CdCaF4 [Pmmn] was studied in PBE+D3(BJ), where its mean atomic volume equals 13.6 Å³/atom.